1. the first transition state in the aqueous cleavage of the In-O bond of In(OH)2(H2O)-OIn(OH)2(H2O) (a cluster model of In2O3) by H2O2 (keeping its O-O bond), 3 further explicit waters, etchant at 1 mol/L, a path on which the metal first binds the new group; at this point: In-O forms and H transfer: B3LYP-D4/C-PCM In–O(leaving group) distance 2.184 angstrom, magnitude of the imaginary vibrational frequency 594 cm^-1, indium–oxygen separation along the forming bond 2.362 angstrom, attack angle relative to the bond to the leaving group 77 degrees
2. the first intermediate in the aqueous cleavage of the In-O bond of In(OH)2(H2O)-OSi(OH)3 (a cluster model of a silicate of In) by H3PO4, 3 further explicit waters, etchant at 1 mol/L, a path on which the metal first binds the new group; at this point: with the bond whole and a new group other than water on the metal: B3LYP-D4/C-PCM In–O(leaving group) distance 2.113 angstrom